* monoclinic HgMgS$_{5}$Zn$_{3}$ (Cm, no. 8), neutral antisite Mg on the Zn sublattice (site 2 of 3), 30-atom cell, from the pure elements: DFT (r2SCAN) (remark: doubtful: it includes the strain energy of another functional's geometry) defect formation enthalpy ΔH$_{f}$ -1.35 eV
* tetragonal Bi$_{2}$ClLuO$_{4}$ (P4/mmm, no. 123), neutral vacancy on the Bi sublattice, 32-atom cell, from the pure elements: PET-OMat-S (machine-learned potential) defect formation enthalpy ΔH$_{f}$ 6.77 eV
* alpha-MoSi$_{2}$ (I4/mmm, no. 139), neutral C at an interstitial site, 27-atom cell, Si-rich: DFT-PBEsol defect formation enthalpy ΔH$_{f}$ 4.31 eV
* hexagonal MoN (P6$_{3}$/mmc, no. 194), neutral vacancy on the N sublattice, 32-atom cell, N-rich: rVV10 (remark: doubtful: it includes the strain energy of another functional's geometry) defect formation enthalpy ΔH$_{f}$ 1.02 eV
* rhombohedral In$_{2}$N$_{4}$ScY (R$\bar{3}$m, no. 166), neutral antisite Sc on the Y sublattice, 32-atom cell, from the pure elements: LAK (remark: doubtful: it includes the strain energy of another functional's geometry) defect formation enthalpy ΔH$_{f}$ -0.33 eV
* Ge2N2O (Cm), neutral N vacancy, 30-atom cell, from the pure elements: MACE-MPA-0 (machine-learned potential) defect formation enthalpy ΔH$_{f}$ 1.80 eV
* tetragonal NTaV (P4/nmm, no. 129), neutral antisite vanadium on the Ta sublattice, 24-atom cell, from the pure elements: DFT (LDA) (remark: doubtful: it includes the strain energy of another functional's geometry) defect formation enthalpy ΔH$_{f}$ 0.62 eV
* orthorhombic AlAs$_{2}$Ga$_{2}$P (Imm2, no. 44), neutral antisite Ga on the Al sublattice, 30-atom cell, from the pure elements: PET-OMat-S (machine-learned potential) defect formation enthalpy ΔH$_{f}$ 0.36 eV
* trigonal S$_{3}$SeW$_{2}$ (P3m1, no. 156), neutral vacancy on the S sublattice (site 3 of 3), 24-atom cell, from the pure elements: PBE+D3(BJ) defect formation enthalpy ΔH$_{f}$ 3.62 eV
* monoclinic Al$_{2}$As$_{4}$In$_{3}$P (Cm, no. 8), neutral antisite P on the As sublattice (next to 4 In), 30-atom cell, from the pure elements: WC (remark: doubtful: it includes the strain energy of another functional's geometry) defect formation enthalpy ΔH$_{f}$ -0.10 eV
* rhombohedral S$_{5}$Se$_{3}$Sn$_{4}$ (R3m, no. 160), neutral antisite S on the Se sublattice, 24-atom cell, from the pure elements: PET-OMat-S (machine-learned potential) defect formation enthalpy ΔH$_{f}$ -0.04 eV
* cubic C$_{4}$SiSn$_{3}$ (P$\bar{4}$3m, no. 215), neutral H at an interstitial site, 32-atom cell, from the pure elements: r²SCAN+rVV10 (remark: doubtful: it includes the strain energy of another functional's geometry) defect formation enthalpy ΔH$_{f}$ 2.45 eV